Computed values

We ran PBE+U on rhombohedral Li10Mn3F16 (R-3m) and found that its length of lattice vector a is 6.062 Å and its c-axis lattice parameter is 28.66 Å. When hexagonal SrScCu10 (P6/mmm) is calculated with DFT (PBE), the length of lattice vector a is 5.083 Å, the c-axis lattice parameter is 8.202 Å, the density is 6.949 g cm⁻³, the nearest-neighbor distance averaged over all atoms is 2.574 Å, the shortest bond length from Sr to its first coordination sphere is 2.935 Å and the first-shell Sr bond distance (max.) is 3.291 Å. We ran DFT (PBEsol) on VNbO4 (Pmma) (no spin) and found that its length of lattice vector a is 3.893 Å, its b-axis lattice constant is 6.212 Å, its c-axis lattice parameter is 8.304 Å, its density is 3.437 g cm⁻³ and its nearest-neighbor distance averaged over all atoms is 1.852 Å. We ran DFT (PBE) on tetragonal HfGeSi4N8 (I-4) (-3% biaxial strain in the (001) plane) and found that its length of lattice vector a is 6.565 Å, its c-axis lattice parameter is 6.982 Å, its density is 5.248 g cm⁻³, its nearest-neighbor distance averaged over all atoms is 1.768 Å, its shortest bond length from Hf to its first coordination sphere is 1.997 Å and its first-shell Hf bond distance (max.) is 1.997 Å.